First-principles data

the second transition state in the aqueous oxidation of the Si-Si bond of Si(OH)3-SiF3 (a cluster model of silicon) by peracetic acid, 3 further explicit waters, etchant at 1 mol/L, multistep oxidation; at this point: Si-O forms, Si-Si breaks, O-O breaks and H transfer by B3LYP-D4/C-PCM => silicon–silicon separation along the bond to the leaving group 2.436 Å, magnitude of the imaginary vibrational frequency 428 1/cm, forming Si–O bond distance 2.493 Å, angle between the forming bond and the leaving-group bond 41 degrees
first intermediate in the aqueous cleavage of the Si-Si bond of SiF3-SiH2CH3 (a cluster model of carbon-doped silicon) by F⁻, 3 further explicit waters, etchant at 1 mol/L, associative path; at this point: adduct by B3LYP-D4/C-PCM => silicon–silicon separation along the bond to the leaving group 2.345 Å
third transition state in the aqueous cleavage of the Si-Si bond of SiF3-Si(SiH3)(GeH3)2 (a cluster model of SiGe) by OH⁻, 3 further explicit waters, etchant at 1 mol/L, associative path; at this point: H transfer by B3LYP-D4/C-PCM => silicon–silicon separation along the bond to the leaving group 4.709 Å, magnitude of the imaginary vibrational frequency 474 1/cm
the third transition state in the aqueous oxidation of the Si-Si bond of SiHF2-SiH3 (a cluster model of silicon) by H2O2 with F⁻, 3 further explicit waters, etchant at 1 mol/L, its parts already together, multistep oxidation; at this point: Si-O forms, Si-Si breaks, O-O breaks and 3 H transfers by B3LYP-D4/C-PCM => silicon–silicon separation along the bond to the leaving group 2.465 Å, magnitude of the imaginary vibrational frequency 347 1/cm
second transition state in the aqueous oxidation of the Si-Si bond of SiH(OSiH3)(SiH3)-SiH3 (a cluster model of silicon's native oxide) by H2O2 with F⁻, 3 further explicit waters, etchant at 1 mol/L, its parts already together, multistep oxidation; at this point: Si-O forms, Si-Si breaks, O-O breaks and H transfer by B3LYP-D4/C-PCM => silicon–silicon separation along the bond to the leaving group 2.428 Å, magnitude of the imaginary vibrational frequency 361 1/cm
the first intermediate in the aqueous cleavage of the Si-Si bond of SiH(SiH3)2-SiH3 (a cluster model of silicon) by F⁻, 3 further explicit waters, etchant at 1 mol/L, associative path; at this point: adduct by B3LYP-D4/C-PCM => silicon–silicon separation along the bond to the leaving group 2.342 Å, new-bond length d(Si–F) 1.885 Å, ∠(new ligand–central atom–leaving group) 93 degrees
first transition state in the aqueous cleavage of the Si-Si bond of Si(OH)3-Si(SiH3)(GeH3)2 (a cluster model of SiGe) by HF, 3 further explicit waters, etchant at 1 mol/L, associative path; at this point: Si-F forms and H transfer by B3LYP-D4/C-PCM => silicon–silicon separation along the bond to the leaving group 2.338 Å, magnitude of the imaginary vibrational frequency 152 1/cm, forming Si–F bond distance 2.178 Å, angle between the forming bond and the leaving-group bond 80 degrees
second intermediate in the aqueous oxidation of the Si-Si bond of SiF3-SiH2F (a cluster model of silicon) by H2O2, 3 further explicit waters, etchant at 1 mol/L, multistep oxidation; at this point: with the bond whole by B3LYP-D4/C-PCM => silicon–silicon separation along the bond to the leaving group 2.358 Å